(110)-oriented chalcopyrite AlCuS$_2$ surface (#122), 5.7 Å film by MACE-MPA-0 (machine-learned potential) => surface energy 0.5 J/m²
(10$\bar{1}$0)-oriented wurtzite InAs surface (#186), 14.9 Å film by GGA-PBEsol => surface energy 0.5 J/m² [lab value: InAs (F-43m): surface energy 0.43 J/m² (single crystal, (110) face, indentation)]